{"formula": "hexagonal ordered In0.75Ga0.25Se", "sg": "#187", "case": "S_{Se} (site 1 of 4), 1-in-24 replacement", "xc": "HSE06+D3(BJ)", "theoretical largest spacing between adjacent energy levels near the Fermi level [eV]": 1.219, "theoretical HOMO-LUMO energy gap ΔEHL [eV]": 1.219}
{"formula": "orthorhombic Ti3V2Mo", "sg": "#65", "xc": "HISS", "remark": "not the ground state; doubtful: the cell and its end members may not have kept one structure", "ΔH_mix relative to V5Mo (Cmmm) and Ti5Mo (Cmmm) [meV atom⁻¹]": 144.7}
{"formula": "Ta2NbW4", "sg": "Cm", "xc": "vdW-DF-cx", "mean density of states in a window of roughly ±0.4 eV centred on EF [states/eV per atom]": 0.651}
{"formula": "hexagonal CaAuAs(11-20) surface", "sg": "#186", "case": "4.4 Å thick film", "xc": "DFT-PBEsol", "average nearest-neighbor distance [angstrom]": 2.651, "slab thickness d between the centres of the outermost atoms [angstrom]": 2.419, "shortest interatomic contact [angstrom]": 2.535}
{"formula": "orthorhombic LaIrAl2(001) surface", "sg": "#63", "case": "11.0 Å thick film", "xc": "DFT (r2SCAN)", "electron work function [eV]": 3.82}
{"formula": "trigonal Rh2Pt7", "sg": "#162", "case": "Co_{Pt} (next to 6 Pt and 6 Rh), 1-in-21 replacement", "xc": "DFT-PBEsol", "remark": "doubtful", "mean density of states in a window of roughly ±0.4 eV centred on EF [states/eV per atom]": 1.506, "net spin magnetic moment per cell [μB]": 5.427}
{"formula": "monoclinic Pb4Cd2SnTe7", "sg": "#8", "case": "neutral Cd_{Pb} (site 2 of 4), 42-atom simulation cell, with respect to the elemental phases", "xc": "DFT (r2SCAN)", "defect formation enthalpy ΔHf [eV]": 0.24}
{"formula": "ZrAgIn2", "sg": "P4/mmm", "xc": "hybrid DFT (HSE06)", "volume per atom [A^3/atom]": 20.8}
{"formula": "Li3NdBi2", "sg": "P-3m1", "xc": "rMS-RPBEl", "magnetic moment per atom [μ_B/atom]": 0.51}
{"formula": "orthorhombic Fe3CoB2", "sg": "#42", "xc": "MACE-MPA-0 (machine-learned potential)", "incompressibility [GPa]": 233}
{"formula": "monoclinic HfMo2CrN4", "sg": "#6", "case": "neutral V_{N} (site 4 of 8), 32-atom simulation cell, with respect to the elemental phases", "xc": "DFT-PBEsol", "defect formation enthalpy ΔHf [eV]": 2.22}
{"formula": "Ruddlesden-Popper Ba2ZrO4(100) surface", "sg": "#139", "case": "10.4 Å thick film", "xc": "hybrid DFT (HSE06)", "γ_surf [J/m²]": 0.90}